Calculated properties

compound	space group	theory	shear modulus [GPa]	E [GPa]
Ni2Pd13	P-1	r²SCAN	58	156